Simulation summary

* monoclinic InSbSe in P2₁/m: r2SCAN+rVV10 G-modulus 19 GPa, Young's modulus E 46 GPa